First-principles data

Compound  Space group  Case  Theory  Result
trigonal ordered W0.5Mo0.5S2  #164  temperature: 300  r2SCAN+rVV10  lattice thermal conductivity in r2SCAN with dispersion forces at 300 K in the best direction 153.2 W/(m K); mean lattice thermal conductivity with one isotope of each element at 300 K by the Boltzmann equation in r2SCAN 132.58 W/(m K); share of the heat-carrying phonons' scattering that is by four-phonon collisions at 300 K by the Boltzmann equation in r2SCAN 3.8 %; free path beyond which half of the heat is carried at 300 K by the Boltzmann equation in r2SCAN 313.0 nm; lattice thermal conductivity along a at 300 K by the Boltzmann equation in r2SCAN 153.19 W/(m K); lattice thermal conductivity along b at 300 K by the Boltzmann equation in r2SCAN 153.19 W/(m K)
cubic Mn4Co4SbAs3  #215  -  DFT (r2SCAN)  net magnetic moment 1.0 μB/atom
orthorhombic CdAu2SnS4  #51  -  hybrid DFT (HSE06)  calculated band gap 0.8 eV
rhombohedral Ta2NiAl3(11-20) surface  #166  spin-unpolarized  DFT (r2SCAN)  surface energy 2.4 J/m2
orthorhombic MgB2C2  #60  -  hybrid DFT (HSE06)  calculated least direct gap 1.80 eV
cubic Cs2Si2Te2S3(110) surface  #198  -  r2SCAN+rVV10  surface energy 0.2 J/m2
monoclinic Cu2CdGeSe3S  #8  -  DFT (r2SCAN)  bulk modulus 67 GPa
monoclinic MnVO4  #12  -  r2SCAN+U, with HSE06's ε∞  highest vibration at Γ, with the longitudinal shift 1034 cm⁻¹; largest principal refractive index 2.36